[perturbation theory (r2SCAN)] BiCsMo2O8 in P2/c, monoclinic, temperature: 600, bands: hse06, carriers: electrons, doping: 19: ε_inf specified in the AMSET settings = 4.0
[DFT-r2SCAN] Pr2Pt3Si5 in Ibam: shear elastic modulus = 73 GPa, tensile modulus = 188 GPa
[DFT-r2SCAN] AsInPd5 in P4/mmm, tetragonal: average volume per atom = 16.2 Å³ per atom
[r2SCAN+rVV10] MgCdSe2 in Pmn21: crystallographic density D_x = 4.50 g/cm³, formation energy with respect to competing phases = 14 meV per atom, cohesive energy per atom = 3.22 eV atom⁻¹